## sinoite (Si2ON2), Mo(Si) defect
DFT (r2SCAN) results
nearest-neighbour Mo–O distance, charge state -4: 1.96 Å
off-centre displacement of the Mo atom at charge -4: 0.79 Å

## ZrSiO4 (I4_1/amd, #141), Mo(i) defect
DD-RSH-CAM results
nearest-neighbour Mo–O distance, charge state 0: 2.14 Å
nearest-neighbour Mo–O distance, charge state -2: 2.12 Å